First-principles data

Crystal & System & Theory & Remark & Height of Br above the clean surface's top atoms [Å] & Displacement of Br from the lattice site [Å] & Distance from Br to the nearest Ti [Å] & Distance from Br to the nearest Si [Å] & Bader charge of Br [e] & Largest displacement of a host atom [Å] \\
\hline
Br substituting for one Si atom 5.4 Å below the Si-terminated (021) surface of TiSi2 in the C49 structure & axes a < c < b & rev-vdW-DF2 & the real surface would probably be partly covered by its own adatoms & -5.33 & 0.11 & 2.60 & 2.70 & -0.78 & 0.66 \\